Computed values

Mo5NiTi6 (space group #65) by r2SCAN -> states at the Fermi level per eV per atom of its element (Ti 3d) 0.86, states at the Fermi level per eV per atom of its element (Mo 4d) 1.04, states at the Fermi level per eV per atom of its element (Ni 3d) 0.25
MoO6Sr2V (space group #65) by r²SCAN+U -> volume 12.2 Å³/atom
AsFRhSr (space group #129) by r2SCAN -> colour CIELAB (L*) 66, colour CIELAB (a*) -11, colour CIELAB (b*) 5, colour CIELAB (C*) 12
AlAu4Ge3Sr2 (space group #115) by r2SCAN -> formation energy -0.57 eV/atom
ScTiCu4Al2 (space group I41/amd) by r2SCAN -> formation energy -0.40 eV/atom
F8Ga2Sn (space group #164) by r2SCAN -> electrons per atom (filled shells, Ga 4s) 0.4, band centre from the valence band top (filled shells, Ga 4s) -7.13 eV, electrons per atom (filled shells, Ga 4p) 0.6, band centre from the valence band top (filled shells, Ga 4p) -4.76 eV, electrons per atom (filled shells, Sn 5s) 1.8, band centre from the valence band top (filled shells, Sn 5s) -2.85 eV
Ag2S4SrTi (space group #23) by r2SCAN -> bulk modulus 46 GPa
Ti2VC2 (space group Cmcm) by r2SCAN -> log moment slope with log volume 2.05, hydrostatic bulk modulus 237 GPa
AgLaZn2 (space group #216) by r2SCAN -> states at the Fermi level 0.40 per eV per atom
CuNbTi (space group #11) by r2SCAN -> field gradient Vzz (Ti) 0.84 ×10²¹ V/m², field gradient's asymmetry (Ti) 0.47, quadrupole coupling size (Ti) 5.02 MHz, highest NQR line (Ti) 1.05 MHz, field gradient Vzz (Nb) -8.94 ×10²¹ V/m², field gradient's asymmetry (Nb) 0.07
AuBr4Tl2 (space group #123) by r²SCAN+rVV10 -> sizes of spin moments (with spin-orbit coupling, Au) 0.32 μB
O6SbSe2 (space group #146) by r²SCAN+rVV10 -> plasma frequency 1.86 eV, rms Fermi velocity 2.87 ×10⁵ m/s, resistivity times mean free path 42.0 ×10⁻¹⁶ Ω m², lowest plasma frequency 0.75 eV, highest plasma frequency 2.22 eV, resistivity times mean free path along best axis 30.0 ×10⁻¹⁶ Ω m²
Ti3VGe2C2 (space group P3m1) by r2SCAN -> field gradient Vzz (V) -0.37 ×10²¹ V/m², field gradient's asymmetry (V) 0.00, quadrupole coupling size (V) 0.471 MHz, highest NQR line (V) 0.101 MHz
Ga3OsSc4 (space group #123) by r2SCAN -> formation energy -0.66 eV/atom
Al5CaPdPt (space group #44) by r2SCAN -> colour CIELAB (L*) 79, colour CIELAB (a*) 1, colour CIELAB (b*) -2, colour CIELAB (C*) 2
SrCa3Ni (space group Pm-3m) by r2SCAN -> site moments (Sr) 0.10 μB, site moments (Ni) 0.25 μB
Cl2H3K5 (space group #12) by r²SCAN+rVV10 shifted to the HSE06 gap -> onset of direct absorption at 1 per μm 4.89 eV, theoretical onset above band gap 0.34 eV, onset of direct absorption at 10 per μm 5.10 eV, direct absorption at 589 nm 0.00 per μm, efficiency of an ideal solar cell 0.5 μm thick by direct absorption 0.0 %
Ag5BiS6 (space group C2/m) by r2SCAN -> daylight through a 10 nm film 57 %, width of hyperbolic range 0.92 eV, mean interband ε2 from 800 to 2500 nm 24
Bi4PdPt (space group #14) by r²SCAN+rVV10 -> colour CIELAB (L*) 85, colour CIELAB (a*) 0.00, colour CIELAB (b*) 0.00, colour CIELAB (C*) 0.00
CPdV2 (space group #194) by r2SCAN -> interband ε2 (3 eV) 14, interband ε2 (5 eV) 11
IrLa2Ni (space group #38), 193Ir Mössbauer spectrum by r2SCAN -> isomer shift against Ir metal (Ir) 2.49 mm/s
C13H14N4O3S (space group #2) by r²SCAN+rVV10 -> volume 9.6 Å³/atom
C14H13AuClN3 (space group #2) by r²SCAN+rVV10 -> volume 10.4 Å³/atom
Br8Ca2NpRb (space group #10) by r²SCAN+rVV10 -> electron density of states mass 16 m_e, effective density of conduction states at 300 K 1.6e+21 per cm³, distance to the next conduction band of its spin 0.11 eV, hole mass 18 m_e, hole density of states mass 6.4 m_e, effective density of valence states at 300 K 4e+20 per cm³
CoHf5Sn3 (space group #193) by r2SCAN -> nearest neighbours (Hf–Co) 2.58 Å, nearest neighbours (Hf–Hf) 2.88 Å, nearest neighbours (Hf–Sn) 2.97 Å
Ga3MnRh4 (space group #47) by r2SCAN -> magnetisation 0.50 T, spin polarisation at Fermi level 9 %
Nb2SbV (space group #40) by r2SCAN -> bulk modulus 168 GPa
AsCrHf (space group #189) by r2SCAN -> mean spins with what they induce (Cr) 2.5 μB
Au2La3Y (space group #26) by r2SCAN -> plasma frequency 2.58 eV, rms Fermi velocity 3.01 ×10⁵ m/s, resistivity times mean free path 23.2 ×10⁻¹⁶ Ω m², lowest plasma frequency 1.92 eV, highest plasma frequency 2.94 eV, resistivity times mean free path along best axis 18.7 ×10⁻¹⁶ Ω m²
Ir3Li (space group #44) by r2SCAN -> field gradient Vzz (Li) 0.12 ×10²¹ V/m², field gradient's asymmetry (Li) 0.05, quadrupole coupling size (Li) 0.113 MHz, highest NQR line (Li) 0.056 MHz
Ag2CuF8Y (space group #2) by r2SCAN -> site moments (Ag) -0.31 μB, site moments (Cu) 0.71 μB
AgAuCuPt (space group #99) by r2SCAN -> electrons per atom (filled shells, Au 5d) 9.8, band centre from the Fermi level (filled shells, Au 5d) -4.52 eV